{"compound": "monoclinic IrPt2Rh3Ru", "space_group": "Cm", "method": "PET-OMAD-S (machine-learned potential)", "heat of formation [eV/atom]": -0.01}
{"compound": "monoclinic BeMn4Sn7", "space_group": "Cm", "system": "close pair", "method": "PBEsol", "shortest Be···Be pair distance d_min [Å]": 2.313}
{"compound": "cubic diyttrium carbide (Y2C)", "space_group": "Fd-3m", "system": "(001) facet, 12.8 Å film", "method": "PBEsol", "surface energy γ [J/m²]": 0.97}
{"compound": "orthorhombic silver tricyanomethanide (AgC4N3)", "space_group": "Ima2", "system": "Cl substitutional on Ag (Cl(Ag)), 1 in 4", "method": "HSE06+D3", "calculated largest gap near EF [eV]": 3.431, "calculated gap between the highest occupied and lowest unoccupied levels [eV]": 3.431}
{"compound": "orthorhombic NbO5V", "space_group": "Pnma", "system": "Au substitutional on vanadium (Au(V)), 1 in 4", "method": "r2SCAN0", "remark": "doubtful: the moment doesn't fit the electron count, so bands are partly filled on this k-mesh", "calculated gap between the highest occupied and lowest unoccupied levels [eV]": 0.000, "total spin moment ms of the cell [μ_B]": 1, "maximum atom-resolved spin moment [μ_B]": 0.639}
{"compound": "(010) monoclinic F4LiMn surface", "space_group": "P2_1/c", "system": "4.6 Å film", "method": "HSEsol", "ionization potential [eV]": 9.54}
{"compound": "AgAu3Sc2", "system": "(110)-oriented slab, about 12 Å thick", "method": "HSE06", "calculated bandgap energy [eV]": 0.00}
{"compound": "FeCu3PtPd4", "space_group": "Fmm2", "method": "EAM (force field)", "atomic volume [Å³/atom]": 13.4}
{"compound": "(010) orthorhombic HfO8TiW2 surface", "space_group": "Imm2", "system": "10.2 Å film", "method": "HSE06", "remark": "doubtful: it includes the strain energy of another functional's geometry", "surface energy γ [J/m²]": 0.97}
{"compound": "platinum pernitride (PtN2)", "system": "(001)-oriented slab, about 12 Å thick, with Sb for the outermost N", "method": "TM", "remark": "doubtful: the gap is so narrow that the bands may be crossed or inverted", "calculated minimum vertical band gap [eV]": 0.161}
{"compound": "tetragonal tristrontium silicate (Sr3SiO5)", "space_group": "P4/ncc", "system": "Sb substitutional on Si (Sb(Si)), 1 in 4", "method": "r2SCAN+rVV10", "total spin moment ms of the cell [μ_B]": 1, "maximum atom-resolved spin moment [μ_B]": 0.245}
{"compound": "orthorhombic AsLiRb2", "space_group": "Cmcm", "method": "PBEsol", "remark": "doubtful", "direction-averaged optical dielectric constant": 6.604, "n∞ (orientational average)": 2.570}